Crystal & Symmetry & System & Functional & Surface formation energy [J m-2] \\
\hline
NaTl & Fd-3m & (001) surface, 5.6 Å film & PBEsol & 0.44 \\